Simulation summary

With r2SCAN+D4, we obtain for I6 V1 Zr1 in P3̄1m an inter-chain binding energy per unit length of 114 meV/Å and a ΔE (isolated chain − lowest-energy solid) of 114 meV/Å.

With r2SCAN+rVV10, we obtain for orthorhombic SiS₂ an inter-chain binding energy per unit length of 103 meV/Å.